Calculated properties

Formula, System, Theory, Remark, Arrhenius activation energy of molecular desorption (250 °C) [eV], Log10 of the rate constant of molecular desorption in s⁻¹ (150 °C), Log10 of the rate constant of molecular desorption in s⁻¹ (250 °C), Log10 of the rate constant of molecular desorption in s⁻¹ (350 °C), Log10 of the rate constant of molecular desorption in s⁻¹ (450 °C)
aminated m-HfO2(001) (3.8 μ-NH2 and 3.8 μ-OH per nm²), "bis(ethylcyclopentadienyl)ruthenium adsorbed, lateral cell area: 1.06 nm²", transition-state theory on optB88-vdW//r2SCAN+rVV10, not checked against measurements; crowded by its periodic images; the slab has a lower form, 1.01, 5.8, 8.1, 9.7, 10.8